Calculated properties

Task: estimate the SCAN+rVV10 result for a neutral Te vacancy (site 2 of 2) in Zn2STe in R3m (32-atom cell, from the pure elements) (remark: doubtful: it includes the strain energy of another functional's geometry).
Answer: formation energy 3.09 eV

Task: estimate the HSE12s result for chromium-site arsenic (As_Cr) in cubic TiCr2 in Fd-3m (site fraction 1/16) (remark: doubtful: the average over energy may be far from the value at the Fermi level itself, and can even change the other way).
Answer: density of states within about 0.4 eV of the Fermi level 0.540 states/eV per atom

Task: estimate the r2SCAN+rVV10 result for tetragonal Ba2TaRuO6 in P4/mmm.
Answer: density of states within about 0.4 eV of the Fermi level 0.160 states/eV per atom, spin polarisation near the Fermi level -46.28 % and largest spin moment on one atom 0.652 μB

Task: estimate the mBEEF result for Cd substituting for Ga in Sc3NiGa2Al3 in P31m (1 in 6) (remark: doubtful: it includes the strain energy of another functional's geometry).
Answer: substitution energy 1.19 eV

Q: What does PET-MAD-S 1.6 (machine-learned potential) give for monoclinic Cd5STeSe3 in Cm?
A: The bulk modulus is 58 GPa.

Task: estimate the optB88-vdW result for zirconium-site aluminum (Al_Zr) in tetragonal Zr2Si (dizirconium silicide) in I4/mcm (site fraction 1/16) (remark: doubtful: it includes the strain energy of another functional's geometry).
Answer: substitution energy 1.26 eV

Q: What does HSE06 give for a (11-20) slab of rhombohedral La2GaTe in R-3m (d_slab = 10.8 Å) (remark: doubtful: it includes the strain energy of another functional's geometry)?
A: The surface energy is 0.87 J/m².

Task: estimate the PBEsol+SOC result for Nb substituting for Zr in Tl2ZrBr6 in R-3 (1 in 4).
Answer: net spin moment of the cell 0.994 μB, largest spin moment on one atom 0.712 μB and largest orbital moment on one atom, in size 0.164 μB

Task: estimate the r2SCAN result for the (101) surface of Ru4FeIr4 in I4/mmm (10.2 Å film).
Answer: density of states within about 0.2 eV of the Fermi level 1.117 states/eV per atom, spin polarisation near the Fermi level 0.26 % and largest spin moment on one atom 3.198 μB

Task: estimate the PET-OMat-S (machine-learned potential) result for Nb substituting for Ta in ZrTiTa2Si8 in C2 (1 in 6).
Answer: substitution energy -0.36 eV

Q: What does PBEsol give for tetragonal BaCuBi in I41md?
A: The lowest optical phonon at the zone centre (negative if imaginary) is 43.38 cm⁻¹.

Q: What does r2SCAN give for yttrium-site zirconium (Zr_Y) in monoclinic Y2Al3Si2 in C2/m (site fraction 1/8)?
A: The density of states within about 0.4 eV of the Fermi level is 0.261 states/eV per atom.

Task: estimate the optB88-vdW result for trigonal Sc3MnAl3Si2 in P31m (remark: not the ground state).
Answer: density of states within about 0.4 eV of the Fermi level 0.526 states/eV per atom, spin polarisation near the Fermi level -45.05 % and largest spin moment on one atom 1.660 μB

Q: What does LAK give for a neutral tantalum monovacancy (V_Ta) in tetragonal Ti2TaGe2 in P4/mbm (simulation box of 30 atoms)?
A: The density of states within about 0.4 eV of the Fermi level is 0.529 states/eV per atom.

Q: What does PBEsol give for As substituting for V in tetragonal zircon BiVO4 in I41/amd (1 in 6)?
A: The substitution energy is 3.89 eV.

Task: estimate the HSE06 result for tin-site aluminum (Al_Sn) (site 2 of 2) in trigonal Sn3Sb2Se6 in P-31m (site fraction 1/9) (remark: doubtful).
Answer: density of states within about 0.4 eV of the Fermi level 0.231 states/eV per atom